When an S atom (in C2H6S; bonded to H and C, and to Zn of the surface; donating an H bond to S) of reacted EtSH (bonded to the surface, from which H2S came loose) on zinc-blende ZnS(110) with a monolayer of H2S (one per top-layer Zn) that is one-third dissociated to SH and H (θ = 0.82 nm⁻²) is calculated with r²SCAN on r²SCAN+rVV10 geometries (remark: the surface is metastable, as it has a lower form; other products may be lower), the Bader charge of S (ground state) is -0.11 e, the Bader charge of S (with the core hole, counting its charge) is -0.13 e and the adsorbate's gain of Bader electrons with the core hole (which overstates the charge transfer) is 0.32.